First-principles data

RuN2 in Pnnm, (100) surface, 8.1 Å film by r2SCAN → work function Φ 4.5 eV
Pd5Zn4Al in P4/mmm by HSE06 → calculated bandgap 0.0 eV
SnNi3 (001) in Pmmn, orthorhombic, 9.0 Å thick film by PBEsol → work function Φ 4.7 eV
MnCd2SbO6 in C2/m, monoclinic, In dopant on a Cd site (In_Cd), substitution level 1/8 by PBEsol (remark: not the ground state) → total magnetic moment per cell 16.93 μB, highest spin moment of any atom 3.502 μB
Pb2SSe (110) in I41/amd, tetragonal, 10.6 Å thick film by LAK (remark: doubtful: it includes the strain energy of another functional's geometry) → E_surf 0.5 J m-2
HoCu2Si2 in I4/mmm by PBEsol → average volume per atom 15 Å³/atom
In5Sb3S3 in Pmm2, orthorhombic by PET-OMat-S (machine-learned potential) → average volume per atom 35 Å³/atom
In12GaSn3 in P4/mmm, neutral In vacancy (site 1 of 5), 32-atom cell, from the pure elements by mBEEF (remark: doubtful: it includes the strain energy of another functional's geometry) → energy of formation 0.1 eV
ZnLa3N (11-20) in R-3c, rhombohedral, 7.0 Å thick film by PBEsol → electronic density of states near the Fermi level (within about 0.2 eV) 0.995 states/eV per atom
Sr2MgBi2 in Cmc21, (100) surface, 9.7 Å film by r²SCAN+SOC (remark: doubtful: it includes the strain energy of another functional's geometry) → E_surf 0.7 J m-2
Zr2Ti3RuN6 in C2/m by HSE06 → electronic density of states near the Fermi level (within about 0.4 eV) 0.284 states/eV per atom
Hf5S8Se2 in P3m1 by r²SCAN+D3(BJ) → lattice parameter along the a axis 3.654 Å, unit-cell parameter c 29.72 Å
BeSe8 in P1, triclinic, closely spaced impurity pair by HSE06+D3(BJ) → calculated largest energy gap near the Fermi level 0.407 eV, calculated E_LUMO − E_HOMO 0.212 eV
BaFeTeO6 in P312, neutral Te interstitial, 27-atom cell by AM05 (remark: doubtful) → calculated largest energy gap near the Fermi level 0.791 eV
HgCaO2 (11-20) in P63/mmc, hexagonal, 3.6 Å thick film by PBEsol → VBM depth below vacuum 5.6 eV
CdCu2Yb5 in Fmmm, orthorhombic, Hf dopant on an Yb site (Hf_Yb) (3-fold site), substitution level 1/20 by PBEsol (remark: doubtful) → electronic density of states near the Fermi level (within about 0.4 eV) 4.843 states/eV per atom
AlMn2Mo in P4/mmm, tetragonal by PET-OMat-S (machine-learned potential) → lowest optical phonon frequency at Γ (imaginary shown as negative) 139.1 cm^-1
Rh2BaSi9 in P-1, triclinic, neutral Rh monovacancy (V_Rh) (site 1 of 2), 48 atoms/cell by optB88-vdW → calculated E_LUMO − E_HOMO 0.000 eV
VTi3C3N in R3m, (11-20) surface, 4.5 Å film by r2SCAN → mean nearest-neighbour (NN) spacing 2.036 Å, film thickness t from the outermost nuclear positions 3.116 Å, smallest interatomic separation 1.972 Å
Pt2HfS3Se3 in P3m1, trigonal by HSE06+D3(BJ) → calculated largest energy gap near the Fermi level 0.817 eV, calculated E_LUMO − E_HOMO 0.817 eV
W3GeSi5 in Fmm2, orthorhombic by r²SCAN+D3(BJ) → electronic density of states near the Fermi level (within about 0.4 eV) 0.111 states/eV per atom
CdMgS2 (010) in Pmmn, orthorhombic, 10.6 Å thick film by HSE06 → mean nearest-neighbour (NN) spacing 2.600 Å, film thickness t from the outermost nuclear positions 8.173 Å, smallest interatomic separation 2.498 Å
Ba2Pd6BAs in C2/m by LDA → electronic density of states near the Fermi level (within about 0.4 eV) 0.511 states/eV per atom
AlScGe in I4/mmm, tetragonal, Si dopant on a Ge site (Si_Ge), substitution level 1/10 by BEEF-vdW (remark: doubtful: it includes the strain energy of another functional's geometry) → energy of substitution 0.0 eV